Computed values

1. BaMgF2 in R-3m: GGA-PBEsol elastic stiffness c33 65.91 GPa, elastic stiffness c44 20.50 GPa, Hill-averaged Poisson ratio 0.330, polycrystalline P-wave velocity 4.316 km s⁻¹, v_t (polycrystal) 2.175 km s⁻¹, Debye temperature (elastic) 254.2 K